Simulation summary

crystal  symmetry  system  functional  remark  result
monoclinic Al2GaMoSc2  No. 12  +5.4% shear strain between [010] and [100]  r2SCAN  -  density of states within about 0.2 eV of the Fermi level 0.702 states/eV per atom; energy relative to the unstrained cell 13.76 meV/atom; shear stress 4.582 GPa
monoclinic Hg3PbSe2Te2  No. 8  -  PBEsol  without LO-TO splitting  highest zone-center phonon 172 cm⁻¹
MgScAu2Si2  P-6m2  -  LDA (VWN)  -  density of states within about 0.2 eV of the Fermi level 0.331 states/eV per atom
tetragonal AlBHfTi2  No. 123  -  MS-B86bl  -  volume 16.7 Å³ per atom
orthorhombic CuRh2Ti3  No. 65  on the lattice of Rh2CuAl3  r2SCAN  -  density of states within about 0.2 eV of the Fermi level 0.706 states/eV per atom
monoclinic MoSnTe6W  No. 8  -  rVV10  -  lowest optical phonon at the zone centre (negative if imaginary) 37.75 cm⁻¹
monoclinic N2Nb2TiZr  No. 6  -  r2SCAN-L  doubtful: it includes the strain energy of another functional's geometry  formation energy -1.18 eV per atom
trigonal C2Mo3Sn2Ti  No. 156  -  r2SCAN  -  formation energy -0.23 eV per atom
Ge3Sb4  Fd-3m  -  r2SCAN+SOC  -  density of states within about 0.4 eV of the Fermi level 0.641 states/eV per atom
Ba2SrO3  Cmcm  at 4.5 GPa  r2SCAN  -  lowest optical phonon at the zone centre (negative if imaginary) 95.25 cm⁻¹; mean electronic relative permittivity 4.117; long-wavelength refractive index (mean over directions) 2.029
rhombohedral Ge2SSn2Te3  No. 160  +1.5% biaxial strain in the (0001) plane  LDA  -  energy relative to the unstrained cell 3.342 meV/atom; mean in-plane stress, positive in tension 1.330 GPa
Pb4CdS4Se  R3m  -  DD-RSH-CAM+SOC  -  calculated smallest direct gap 0.461 eV
monoclinic BiGe2SbSe5  No. 8  -  HSE06  -  calculated band gap 0.36 eV
LiC2O2  C2/m  +1% biaxial strain in the (010) plane  PBEsol  -  energy relative to the unstrained cell 0.656 meV/atom; mean in-plane stress, positive in tension 0.933 GPa
tetragonal Mo2NTi  No. 129  -  SCAN  -  volume 12.7 Å³ per atom
tetragonal Cu2MgRh  No. 123  -  LDA  -  volume 12.7 Å³ per atom
rhombohedral ordered InSe0.75S0.25  No. 160  -  r2SCAN+D4  -  volume 29.0 Å³ per atom
Y2VIr3  R-3m  -  HSE12s  -  volume 17.5 Å³ per atom
trigonal ordered AlAs0.25Sb0.75  No. 156  +3% uniaxial strain along [0001]  PET-OMat-S (machine-learned potential)  -  mean lattice thermal conductivity at 300 K 24.23 W/(m K); lattice thermal conductivity across the c axis at 300 K 26.38 W/(m K); lattice thermal conductivity along the c axis at 300 K 19.94 W/(m K); mean lattice thermal conductivity at 300 K with a single isotope of each element 24.70 W/(m K)
orthorhombic N4TiW2Zr  No. 38  -  r2SCAN+SOC  -  density of states within about 0.2 eV of the Fermi level 0.135 states/eV per atom
cubic CaCsH6Ir  No. 216  -  PET-OMat-S+D3(BJ) (machine-learned potential)  -  volume 14.0 Å³ per atom
monoclinic FLiO3Se  No. 12  -  HSE06+D3(BJ)  -  electron effective mass 0.74 electron masses
monoclinic S4Te3Y4  No. 12  -  HSE06  -  calculated smallest direct gap 2.186 eV
orthorhombic Ag2O4Se  No. 70  -  GW (G₀W₀@r2SCAN)  -  calculated smallest direct gap 2.407 eV